First-principles data

tetragonal PbAl2S4 (I422) / HSE06 / calculated band gap: 3.0 eV
MgSnO2 (I4mm) / vdW-DF3-opt2 / calculated band gap: 1.8 eV
trigonal SiC (P3m1), +2.25% [11-20]/[0001] shear strain / mBJ / calculated band gap: 2.6 eV; vs measured: unstrained SiC (6H): band gap 3.0 eV (approximate value)
orthorhombic TaMo3Ni2Co2 (Fmm2), fixed TaMo3Rh2Co2 cell / HSE06 / calculated band gap: 0.0 eV
cubic Cu7Cd (Fm-3m) / HSE06 / calculated band gap: 0.0 eV
cubic Zn6NPBi2 (Fm-3m) / HSE06 / calculated band gap: 0.0 eV
rhombohedral Al7P2As3Bi2 (R3m), +1.6% (0001) biaxial strain, out-of-plane dimension fixed / r2SCAN (remark: doubtful: the gap is so narrow that the bands may be crossed or inverted) / calculated band gap: 0.1 eV
rhombohedral HgIrF6 (R-3) / HSE06 / calculated band gap: 2.0 eV
orthorhombic Li2CaPH (Cmcm) / HSEsol / calculated band gap: 1.8 eV
cubic AuGeSb (F-43m), uniaxially strained by +1% along [110] / HSE12s / calculated band gap: 0.0 eV
trigonal Co2NiPt3 (P3m1) / PBEsol / calculated band gap: 0.0 eV
Y2Mn2Ga2B (C2/m), -0.5% biaxial strain in the (100) plane / HISS (remark: doubtful: it relaxed to a cell whose proportions differ from the given one's by over 8%) / calculated band gap: 0.0 eV